First-principles data

## amorphous Ga-Zn mixed oxide with a molar Ga-to-Zn ratio of 1:1, metal with a share of the trapped electrons at an O vacancy holding one H (charge -1; with two electrons trapped on metals)
r²SCAN results
remark: such values missed their lab check; a learned potential made the glass; some sites include a lasting rearrangement of the glass
size of the quadrupole coupling C_Q of ⁷¹Ga (mean over 29 sites where that is Ga): 25.3 MHz
size of the quadrupole coupling C_Q of ⁷¹Ga (lowest of 29 sites where that is Ga): 12.7 MHz
size of the quadrupole coupling C_Q of ⁷¹Ga (highest of 29 sites where that is Ga): 50.5 MHz
scatter (1σ) of the size of the quadrupole coupling C_Q of ⁷¹Ga (over 29 sites where that is Ga): 7.9 MHz
size of the quadrupole coupling C_Q of ⁷¹Ga (mean over the 6 sites where it's bonded to 2 O and 1 H): 26.1 MHz
size of the quadrupole coupling C_Q of ⁷¹Ga (mean over the 21 sites where it's bonded to 3 O): 25.2 MHz

## non-crystalline In–Ga–Zn oxide with [In]:[Ga]:[Zn] = 2:1:3, metal atom (of those within 4 Å) whose 1s level changes most at interstitial H (charge +1)
HSE06 on r2SCAN geometries results
remark: such values missed their lab check; a learned potential made the glass; some sites include a lasting rearrangement of the glass
size of the quadrupole coupling C_Q of ⁷¹Ga (mean over 4 sites where that is Ga): 25.9 MHz
size of the quadrupole coupling C_Q of ⁷¹Ga (lowest of 4 sites where that is Ga): 21.2 MHz
size of the quadrupole coupling C_Q of ⁷¹Ga (highest of 4 sites where that is Ga): 27.9 MHz
scatter (1σ) of the size of the quadrupole coupling C_Q of ⁷¹Ga (over 4 sites where that is Ga): 3.2 MHz